* monoclinic HfO2 [P21/c], Ta interstitial defect, spin state with total moment 0 μB for defect charge +3 and 1 μB for defect charge +2: HSE (remark: the spin is unsure; a lower electronic state was found; the host also self-traps holes; such values missed their lab check) luminescence band width at 0 K for capture of a hole by the defect with charge +2 0.47 eV
* beta-Si3N4, Bi dopant on a Si site, spin state with total moment 0 μB for defect charge -1 and 1 μB for defect charge -2: DD-r2SCAN (remark: it has rearranged away from the named sites; such values missed their lab check) luminescence band width at 0 K for capture of a hole by the defect with charge -2 0.52 eV
* 4H-SiC [P63mc], interstitial Au, net spin 1 μB at charge +2 and 0 μB at charge +1, in a metastable form at charge +1: r²SCAN (remark: such values missed their lab check) full width at half maximum of the emission band at 0 K for electron capture at charge +2 0.31 eV